Compound; Space group; Case; Method; Remark; Formation energy per atom [eV atom⁻¹]; experimental value
hafnium mononitride (HfN); P63/mmc; -; PET-MAD-S 1.6 (machine-learned potential); -; -1.9; HfN (B1, Fm-3m): formation enthalpy = -88.2 kcal/mol (298 K)
Sn5S8Se2; P-3m1; P-3m1 ordered phase, 10% dissimilar pairs; MACE-MPA-0+D3(BJ) (machine-learned potential); -; -0.5; -
Hf3V5N8; Pmm2; -; GGA-PBEsol; -; -1.4; -
TaSTe; F-43m; -; PET-MAD-S 1.6 (machine-learned potential); -; -0.8; -
GeSi7; P3m1; -; GGA-PBEsol; -; 0.0; -
Li3Al2Bi2; C2/m; -; SevenNet-0 (machine-learned potential); -; -0.2; -
ZrTaTi2Si4; Pmmm; -; BLYP; doubtful: it includes the strain energy of another functional's geometry; -0.2; -
BaSrZr2O6; R3m; -; MACE-MPA-0+D3(BJ) (machine-learned potential); -; -3.4; -
Ge2BiSb3Te4Se4; Cm; -; PET-OMAD-S (machine-learned potential); -; -0.1; -
CdSnPAs; R3m; -; GGA-PBEsol; -; 0.0; -
Sr3YSi8; R32; -; GGA-PBE; -; -0.3; -
LiLaSnP2; Pmmm; -; GGA-PBEsol; -; -0.8; -
KBe2BO3F2; R-3c; -; SevenNet-0 (machine-learned potential); -; -2.9; -
ZnCdO2; P4/mmm; -; SCAN; doubtful: it includes the strain energy of another functional's geometry; -1.3; -
Pd2Co2SeSTe2; P3m1; -; GGA-PBE; -; -0.2; -
yttrium monoaluminate (YAlO3); R-3c; -; GGA-PBE; -; -3.3; YAlO3 (perovskite, Pnma): formation enthalpy = -1813.4 kJ/mol (298 K)
Mg2Mn3AlSe8; R-3m; -; MACE-MPA-0 (machine-learned potential); -; -0.7; -
GaBi; R-3m; -; PET-MAD-S 1.6 (machine-learned potential); -; 0.3; -
Ga2SiO5; Pnma; -; PBE+D4; -; -2.2; -
Ge2V2Te5; P-3m1; -; rVV10; -; -0.1; -
CdZn3O4; P3m1; -; PBEsol+D3; doubtful: it includes the strain energy of another functional's geometry; -1.3; -
In2GaAlO6; P-6m2; -; DFT-LDA; -; -2.3; -
PtNiSi; F-43m; -; rSCAN; doubtful: it includes the strain energy of another functional's geometry; -0.2; -
SnSiC2; P-4m2; -; r2SCAN meta-GGA; doubtful: it includes the strain energy of another functional's geometry; 0.3; -
ZrTi3Si4; Pm; -; optB86b-vdW; doubtful: it includes the strain energy of another functional's geometry; -0.8; -
In5AlP6; P-4m2; -; MACE-MPA-0 (machine-learned potential); -; -0.3; -
BaPbTi2O6; Fm-3m; -; SevenNet-0 (machine-learned potential); -; -2.7; -
Re5As4; I4/m; -; PET-OMAD-S (machine-learned potential); -; 0.2; -
ZrSn3Te8; P-3m1; -; rVV10; -; -0.3; -
HfAgSi2; P4/nmm; -; PET-OMAD-S (machine-learned potential); -; -0.4; -
In3GaAl2N6; Cm; -; MACE-MPA-0 (machine-learned potential); -; -0.5; -
EuHfO2Cl2; P4mm; -; GGA-PBEsol; -; -2.8; -